Compound & Case & Method & Remark & E_a from the adsorbed state [eV] & Saddle-point energy relative to the separated reactants [eV] & Energy barrier of the back reaction from the adsorbed products [eV] & Effective activation energy E_a,eff (largest uphill climb from any state to a later one, desorption included) [eV] \\
\hline
α-quartz SiO2(0001) with 9.7 geminal OH groups per nm² & etch step (*O)SiF3 + HF(g) + iPrOH(g) → *OH + CH3(CH(CH3)(OH))(g) + SiF4(g) (HF breaking the last Si-O back bond, with iPrOH as the proton's relay; once the site has reacted with 1 HF), in-plane supercell area: 1.44 nm2 & RPBE//r²SCAN+rVV10 & r2SCAN+rVV10 missed its lab check on barriers & 2.09 & 1.47 & 1.54 & 2.09 \\